rev-vdW-DF2 run on CHCO* → CHC* + O* on Rh(111) (remark: this method missed its lab check) finished: activation energy from the adsorbed reactant = 1.83 eV
RPBE//rev-vdW-DF2 run on the reaction Ti(CH3CH(CH3)OH)(CH3CH(CH3)O)3N* → Ti(CH3CH(CH3)O)3N* + CH3CH(CH3)OH* on N/Ti-terminated TiN(100) finished: activation energy from the adsorbed reactant = 0.15 eV